When wz-CdSe (P6_3mc) with 1.39% Al substitution on the Cd sublattice, 2.4×10²⁰ cm⁻³ (periodic dopant array, charge state q = 0, cell fixed to the undoped r2SCAN+rVV10 lattice, no SOC) is calculated with TASK on r²SCAN geometries (remark: not checked against measurements), the M_rms·V_cell for dopant scattering of electrons (q = 0.30 Å⁻¹, states 0.56 eV from Ec) is 140 eV Å³. We ran LAK on r²SCAN geometries on heavily yttrium-doped GaN (P63mc, 6.25% of the gallium replaced, 2.7×10²¹ dopant atoms/cm³) (periodic dopants in the neutral charge state, lattice vectors of the r2SCAN-relaxed undoped host, spin-orbit effects omitted) (remark: not checked against measurements) and found that its M_rms·V_cell for dopant scattering of electrons (q = 0.61 Å⁻¹, states 1.21 eV from Ec) is 39 eV Å³. We ran LAK on r²SCAN geometries on I-doped InGaZnO4 (R3m, 1.56% of O sites, 7.7×10²⁰ cm⁻³) (Ga and Zn on distinct layers, neutral supercell dopants, site coordinated by 1 Ga + 3 Zn, host r2SCAN lattice constants, SOC neglected) (remark: not checked against measurements) and found that its M_rms·V_cell for dopant scattering of electrons (q = 0.60 Å⁻¹, states 1.09 eV from Ec) is 11 eV Å³. When MgZnO2 (Pmc21) with In on 3.12% of the Mg sites (6.6×10²⁰ cm⁻³) (ordered alloy, periodic array of neutral dopants, at the undoped r2SCAN lattice, no spin-orbit coupling) is calculated with TASK on r²SCAN geometries (remark: not checked against measurements), the M_rms·V_cell for dopant scattering of electrons (q = 0.56 Å⁻¹, states 0.78 eV from Ec) is 340 eV Å³.